{"formula": "reaction Mo(CH2CHCH2)Cp(CO)2* → Mo(CH2CHCH2)Cp(CO)* + CO* on Mo(321) precovered with 10.8 O per nm²", "case": "periodic surface cell of 1.67 square nanometres", "xc": "r²SCAN+rVV10//rev-vdW-DF2", "remark": "the same calculation in rev-vdW-DF2 missed its lab check on clean surfaces' barriers; the barrier may be far too high, as the path may not begin at the reactant's lowest pose; the saddle has no imaginary mode on a rigid slab; the clean surface was searched harder than the layer; it binds differently on the clean surface", "ΔETS relative to the clean surface (gas-phase reference for both) [eV]": 5.96}
{"formula": "bond-breaking step CH3CH2I* → CH3CHI* + H* on oxygen-precovered ruthenium (0001), 9.8 O nm⁻²", "case": "periodic surface cell of 1.02 square nanometres", "xc": "r²SCAN+rVV10//rev-vdW-DF2", "remark": "the same calculation in rev-vdW-DF2 missed its lab check on clean surfaces' barriers; the layer rearranges into a higher form than its reference, and a lower one may exist; the clean surface's value is doubtful", "ΔETS relative to the clean surface (gas-phase reference for both) [eV]": 1.38}
{"formula": "reaction HCOOH* → HCO* + OH* on Rh(111) precovered with 1.9 (Cp) per nm²", "case": "periodic surface cell of 1.57 square nanometres", "xc": "rev-vdW-DF2", "remark": "this method missed its lab check on clean surfaces' barriers; the clean surface's cell may differ in width", "ΔETS relative to the clean surface (gas-phase reference for both) [eV]": -0.13}
{"formula": "conversion of one adsorbed H2O2 to 2 adsorbed OH species on the iridium (111) surface precovered by CO at an areal density of 7.8 per nm²", "case": "periodic surface cell of 1.03 square nanometres", "xc": "RPBE//rev-vdW-DF2", "remark": "the layer rearranges into a higher form than its reference, and a lower one may exist; it binds differently on the clean surface", "ΔETS relative to the clean surface (gas-phase reference for both) [eV]": 0.63}